## Zn4SSe2Te [I-42m]
r²SCAN results
average volume per atom: 23 A^3/atom

## Al3NPAs [Imm2], -3% biaxial strain in the (001) plane
PET-OMat-S (machine-learned potential) results
average volume per atom: 17 A^3/atom

## TiRu3B [Pm-3m]
GGA-PBEsol results
calculated band gap E_g: 0.0 eV

## YRu6P4 [P-6m2]
AM05 results
ΔE_f: -0.8 eV per atom

## LuCuO2 [P63/mmc]
GGA-PBEsol results
bulk modulus B: 135 GPa

## Pt2CuZn [I4/mmm]
PET-OMAD-S (machine-learned potential) results
remark: without LO-TO splitting
ω_max(Γ): 219 cm^-1

## Sr2AlSbO6 [I4/m]
GGA-PBEsol results
ΔE_f: -2.6 eV per atom

## In3GaS3Se3 [R3]
HSE06 results
calculated band gap E_g: 0.4 eV

## CsLiMgS2 [I-4m2]
HSE06 results
calculated direct gap E_g,dir: 4.544 eV

## AlSnSe3 [P-31m]
LDA results
hole effective mass (harmonic mean over directions): 0.612 m_0

## LaPtSn [P-6m2], -3.6% biaxial strain in the (11-20) plane
HSE06 results
calculated band gap E_g: 0.0 eV

## Ta4CuGa [I422]
HSE06 results
remark: without LO-TO splitting
ω_max(Γ): 278 cm^-1

## CoNi5 [Cmmm]
GGA-PBEsol results
bulk modulus B: 232 GPa

## MgAgSe2O6 [C2/m], -1.2% uniaxial strain along [100]
GGA-PBEsol results
average volume per atom: 15 A^3/atom

## CaGe [Cmcm]
MACE-MPA-0 (machine-learned potential) results
average volume per atom: 25 A^3/atom

## Fe2Co3Ge [P-3m1], -2% uniaxial strain along [0001]
HSE06 results
N(E) within ~0.2 eV of E_F: 0.112 states/eV per atom
spin polarization near the Fermi level: 99.80 %
largest single-site spin moment (m_max): 3.314 μB
E_strained − E_unstrained: 5.737 meV atom⁻¹
σ (uniaxial, tension positive): -7.867 GPa

## TiNb2Co6Ga3 [Immm]
GGA-PBEsol results
ΔE_f: -0.4 eV per atom

## Al2B2PAs3 [Cm]
r²SCAN results
D_calc: 3.927 g/cc
nearest-neighbor distance averaged over all atoms: 2.164 angstrom
lattice parameter along the a axis: 13.37 angstrom
cell length b: 3.633 angstrom
lattice constant c: 6.429 angstrom
conventional unit cell angle β: 116.1 degrees

## KLiGa2S4 [I-4]
r²SCAN results
average volume per atom: 23 A^3/atom

## Na2SnCl6 [P-31m]
SevenNet-0 (machine-learned potential) results
ΔE_f: -1.4 eV per atom

## AgGa5S4Se4 [P-42m]
PET-OMat-S (machine-learned potential) results
ΔE_f: -0.6 eV per atom

## Heusler VNi2Sn [Fm-3m]
PBEsol+SOC results
N(E) within ~0.2 eV of E_F: 1.227 states/eV per atom
largest single-site spin moment (m_max): 0.660 μB
maximum on-site orbital magnetic moment (absolute value): 0.005 μB

## Nb2Ni [I4/mcm], +0.8% biaxial strain in the (100) plane
WC results
N(E) within ~0.2 eV of E_F: 1.212 states/eV per atom

## Be5CdTe6 [P31m]
GGA-PBEsol results
total (electronic + ionic) dielectric constant: 9

## BaAg2SiSe4 [I-42m], +1.5% biaxial strain in the (001) plane, other dimensions held
PET-OMAD-S (machine-learned potential) results
lowest zone-centre optic mode frequency (negative when imaginary): -49.06 cm^-1

## β-BeO, +2% biaxial strain in the (110) plane
CAM-B3LYP results
calculated band gap E_g: 12.2 eV
experiment: unstrained BeO (P63mc): band gap 10.6 eV

## SiPdGe [P-62m]
GGA-PBEsol results
N(E) within ~0.2 eV of E_F: 0.475 states/eV per atom

## SrNi2Cu3 [P6/mmm]
MS0 results
ΔE_f: 0.0 eV per atom

## ordered Ba0.5Sr0.5F [C2/m]
optPBE-vdW results
average volume per atom: 29 A^3/atom

## AlRh6Si4 [P-6m2]
r²SCAN results
N(E) within ~0.4 eV of E_F: 0.370 states/eV per atom

## Te4AsP3I4 [P3m1]
rVV10 results
ΔE_f: -0.2 eV per atom

## hexagonal close-packed Ti, +1.5% shear strain between [11-20] and [1-100]
PET-OMat-S (machine-learned potential) results
E_strained − E_unstrained: 0.972 meV atom⁻¹
shearing stress (τ): 1.050 GPa